Computed values

Within PBEsol, Al2B2InN5 (Imm2) (-1.5% axial strain in the [001] direction) is found to have an energy relative to the unstrained cell of 2.153 meV/atom and a uniaxial stress, positive in tension of -4.931 GPa. CsS2Sb (R-3m) was studied in HSE06, where its calculated band gap equals 1.30 eV. Within PBEsol, Al3CCr8 (P422) is found to have an energy of formation of 0.30 eV/atom. Within r2SCAN, CoCuPd8 (Cmmm) (at 9 GPa) is found to have a net moment of 0.45 μB/atom. Al3Ge3Ni4Ta2 (I4/mmm) was studied in r2SCAN, where its density of states within about 0.4 eV of the Fermi level equals 0.292 states/eV per atom, its highest zone-centre vibration of the computed cell equals 328.6 cm⁻¹ and its energy of mixing from TaNi2Al3 and TaNi2Ge3 in the P4/mmm structure equals -32.41 meV/atom. Within PBEsol+SOC, Br6MoNa2 (R-3) (-3% axial strain in the [11-20] direction) is found to have a calculated band gap of 0.00 eV. Ba3GeO (Pm-3m) was studied in MACE-MPA-0 (machine-learned potential), where its shear modulus (Hill average) equals 21.99 GPa, its Young's modulus (Hill average) equals 55.99 GPa, its elastic constant C11 equals 78.58 GPa, its elastic constant C12 equals 22.39 GPa, its elastic constant C44 equals 18.65 GPa and its Poisson's ratio (Hill average) equals 0.273. Hg4MgS5 (R-3m) was studied in r2SCAN, where its volume equals 20.4 Å³/atom. Within GFN1-xTB (tight binding), CGe13 (I-4m2) is found to have a density of states within about 0.4 eV of the Fermi level of 0.101 states/eV per atom. Al3As3In2Sb2 (Imm2) was studied in PBEsol (remark: without LO-TO splitting), where its top optical phonon equals 345 cm-1. Within rSCAN, CaCoGaLa (F-43m) (remark: not the ground state; doubtful: it includes the strain energy of another functional's geometry) is found to have an energy of formation of -0.16 eV/atom. Within DD-RSH-CAM, tetragonal KN3 (I4/mcm) is found to have a calculated smallest direct gap of 7.907 eV. Within PBEsol, GaMn (P213) (under 10 GPa pressure) is found to have a volume of 12.1 Å³/atom. Cd2MgPd3Zn2 (Immm) was studied in HISS, where its calculated band gap equals 0.00 eV. Within r2SCAN, AlGa2In2N5 (I-4m2) is found to have a density of 6.086 g/cm³, a mean distance to the nearest neighbour of 1.985 Å, a lattice constant a of 3.288 Å, a lattice constant c of 23.53 Å and a mean distance from the N site to its 4 nearest neighbours of 2.026 Å. Within r2SCAN, INaSrTe (R3m) is found to have an energy of formation of -1.75 eV/atom. Within PBEsol, GaHf2N (P63/mmc) (+1% axial strain in the [1-100] direction) (remark: without LO-TO splitting) is found to have a top optical phonon of 551 cm-1. Within SevenNet-0 (machine-learned potential), Be2MgS4Zn (P-42m) (+1% (001) biaxial strain) (remark: without LO-TO splitting) is found to have a top optical phonon of 523 cm-1. CsBrCl (C2/m) was studied in PET-MAD-S 1.6 (machine-learned potential), where its highest zone-centre vibration of the computed cell equals 253.4 cm⁻¹. AlN7Sc6 (Immm) (+1.6% equibiaxial strain in (001), other strain components zero) was studied in HSE06, where its calculated band gap equals 1.17 eV. Within PBEsol, VFeSb (F-43m) (-0.8% biaxial strain in the (001) plane) is found to have a lowest optical phonon at the zone centre (negative if imaginary) of 215.8 cm⁻¹. Within PBEsol, A15 tungsten (ε = +1% along [110], all other strain components zero) is found to have a lowest optical phonon at the zone centre (negative if imaginary) of 97.30 cm⁻¹. Within LDA, GeSn3Ti4Y4 (I4mm) is found to have a calculated band gap of 0.00 eV. RhScZn2 (I4/mmm) (cell parameters taken from ScRhCu2) was studied in r2SCAN, where its mean distance to the nearest neighbour equals 2.599 Å and its mean distance from the Zn site to its 12 nearest neighbours equals 2.708 Å. Within PBEsol, Br4Cl2InSr2Tl (Pm) is found to have a hole mass (harmonic mean over directions) of 1.807 m_e, a shear modulus (Hill average) of 6.20 GPa, a Young's modulus (Hill average) of 16.13 GPa, a highest zone-centre vibration of the computed cell of 185.1 cm⁻¹, an energy of mixing from SrInClBr2 and SrTlClBr2 in the P21/m structure of 0.372 meV/atom and a Poisson's ratio (Hill average) of 0.300. Within HSE06, potassium metagallate (I-42d) is found to have a calculated smallest direct gap of 4.846 eV. Within PBEsol, LiBeP (R-3m) (remark: without LO-TO splitting) is found to have a top optical phonon of 539 cm-1. Sr2AuAl (R3m) (on the lattice of Sr2PdAl) was studied in HISS+SOC, where its calculated band gap equals 0.00 eV. Within PBEsol, GeLi2PbS4 (I-42m) is found to have a highest zone-centre vibration of the computed cell of 391.5 cm⁻¹. Within SevenNet-0 (machine-learned potential), Ba2O3Sr (Immm) (+3% axial strain in the [010] direction) is found to have a volume of 20.9 Å³/atom. AgCuZnSnTe4 (I-4) was studied in PET-MAD-S 1.6 (machine-learned potential) (remark: without LO-TO splitting), where its top optical phonon equals 187 cm-1. Within MACE-MPA-0 (machine-learned potential), SrPd2In (R-3m) is found to have a bulk modulus of 45 GPa.